Computed values

Q: What does r2SCAN give for an O atom (neighbours Zn at 1.97 Å (which has 4 O), Ga at 2.02 Å (5 O), In at 2.13 Å (5 O), In at 2.17 Å (4 O); 3.69 Å from the defect) at an O vacancy (charge +1; the missing O was bonded to 2 In and 2 Zn; nearest metals In at 2.3 Å, In at 2.3 Å, Zn at 2.7 Å, Zn at 3.1 Å and In at 3.7 Å) in a-InGaZnO (In:Ga:Zn = 2:1:2) (remark: a learned potential made the glass; it may ionize in a larger cell; this form is never the stable one in HSE06)?
A: The s-projected atomic spin population (PAW sphere) is 0.005 electrons and the p-electron spin moment of the atom within its PAW sphere is 0.026 electrons.

Q: What does r²SCAN+rVV10 with PBEsol's Born charges and ε∞ give for yttrium- and tungsten-doped TiO₂ anatase (2 Y and 1 W in place of titanium in 8 formula units) (lowest arrangement found, stress-free, space group P1, the ideal anatase cell's axes a ≤ b, single domain at 0 K and fixed strain) (remark: this method missed its lab check; the anatase cell is partly reconstructed; functionals disagree over twofold along one direction)?
A: The orientationally averaged static dielectric constant is 28.7, the εa(0) is 31.1, the zero-frequency dielectric constant for E ∥ b is 38.3 and the static k value in the c direction is 16.8.

Task: estimate the LAK on r²SCAN geometries result for an O atom (bonded to 1 In and 2 Ga; 2.52 Å from the defect) at an O vacancy holding one H (charge -1; as H on metal; the missing O was bonded to 1 In, 1 Ga and 1 Zn; nearest metals Zn at 1.5 Å, Ga at 2.0 Å, In at 2.8 Å, In at 3.2 Å and Ga at 3.3 Å) in amorphous InGaZnO4 (cooled at 270 K/ps) (remark: such values missed their lab check; a learned potential made the glass; it may ionize in a larger cell; metals trap two of the electrons, and in HSE06 such forms are almost never as stable as charge +1).
Answer: ¹⁷O C_Q 5.20 MHz

Task: estimate the HSE06 (partly with r²SCAN force constants) + T-matrix and Boltzmann transport result for As on the N site in β-Si₃N₄ (6h N site, neutral, As relaxed off the site, 1e20 defects/cm³) (remark: the same calculation in r2SCAN missed its lab check; this method makes the pure crystal's conductivity far too high).
Answer: mean phonon relaxation rate due to defect scattering at 2 THz 2.0 ns⁻¹, mean phonon relaxation rate due to defect scattering at 3 THz 140 ns⁻¹, mean phonon relaxation rate due to defect scattering at 4 THz 120 ns⁻¹, mean phonon relaxation rate due to defect scattering at 6 THz 150 ns⁻¹, mean phonon relaxation rate due to defect scattering at 8 THz 120 ns⁻¹ and mean phonon relaxation rate due to defect scattering at 12 THz 130 ns⁻¹

Q: What does RPBE//r²SCAN+rVV10 give for the reaction HF(g) → F(surface) + 1/2 H2(g) on TiN (100) surface, bare before adsorption, with 11.2 × 10¹⁴ F atoms/cm² adsorbed (0.71 nm² cell) (remark: not checked against measurements; the slab may be too thin)?
A: The integral reaction energy at this coverage, averaged from zero coverage is -1.04 eV.

Task: estimate the rev-vdW-DF2//r²SCAN+rVV10 result for the reaction H* + H* → H2(g) (recombinative desorption) at the two atoms of one dimer (Ge-H and Sn-H) on H/Ge(001)-(2×1) (2.56 nm² cell) (remark: r2SCAN+rVV10 missed its lab check on barriers; a higher saddle may lie on the way; the surface rearranged as it relaxed).
Answer: energy barrier 1.54 eV and backward barrier from the adsorbed products 0.99 eV

Task: estimate the CCSD(T)//ωB97X-D3(BJ) result for dissociative electron ionisation of isolated Bi(NH₂)₂ (products: Bi(NH₂), NH₂⁺, 2 e⁻) (remark: not checked against measurements).
Answer: 0 K thermochemical limit for the reaction 13.05 eV

Task: estimate the rev-vdW-DF2//r²SCAN+rVV10 result for HfCl4 adsorbed on a full inhibitor layer of benzenethiol (bound by PhSH → C6H5S* + ½ H2; 5.4 per nm²), less one molecule per cell, on Cu (111), bare (1.48 nm² cell) (remark: not checked against measurements).
Answer: E_ads of the molecule (negative = bound) -0.29 eV

Task: estimate the r²SCAN+rVV10 result for a wurtzite AlN (11-20) slab model (space group P63mc, 10 cation layers, no substrate) (with 3 HF taken up on each face per 27 Å² cell) (remark: not checked against measurements).
Answer: avg. bond length of surface F (bound to 1 cation) 1.70 Å, mean q_Bader of surface F bound to 1 cation -0.88 e, mean d(M–NH) for surface NH bonded to 3 cations 1.89 Å, average Bader charge on surface NH groups coordinated to 3 metal atoms -1.59 e, mean d(M–NH₂) for surface NH₂ bonded to 2 cations 1.93 Å and average Bader charge on surface NH₂ groups coordinated to 2 metal atoms -0.77 e

Q: What does RPBE on rescaled r²SCAN geometries give for an isolated 0.71 nm thick (110) slab of Al in No. 225 (5 atomic layers)?
A: The DOS at EF is 0.325 states/(eV atom).

Task: estimate the transition-state theory on ωB97M-V//r²SCAN+rVV10 result for tricarbonyl(2,3-dimethylbutadiene)ruthenium adsorbed on a full inhibitor layer of (dimethylamino)trimethylsilane (bound by SiMe3(NMe2) + H* → SiC3H9* + C2H7N; 0.7 per nm²) on methylated amorphous SiO₂ with 2.8 Si-CH₃/nm² and 1.4 OH/nm² (model of SiOCH) (1.45 nm² cell, gas at 10 Pa) (remark: not checked against measurements; one patch of a glass that a learned potential made; the slab may have a lower form; with estimated vibrations).
Answer: common logarithm of the fraction of sites occupied by the intact molecule at equilibrium at 250 °C, disregarding reactions -8.9

Q: What does HSE06 on r²SCAN geometries give for an O atom (bonded to 2 In and 1 Ga; to 2 In, 1 Ga and 1 Zn without the defect; 3.08 Å from the defect) at interstitial H (charge -1; as a hydroxyl; nearest metals Ga at 2.4 Å, In at 2.7 Å, In at 2.9 Å, Zn at 2.9 Å and In at 3.1 Å) in a-InGaZnO (In:Ga:Zn = 2:1:1) (remark: such values missed their lab check; a learned potential made the glass; the structure isn't a minimum in HSE06; it may ionize in a larger cell; metals trap two of the electrons, and in HSE06 such forms are almost never as stable as charge +1; includes a lasting rearrangement of the glass)?
A: The ¹⁷O C_Q is 4.71 MHz.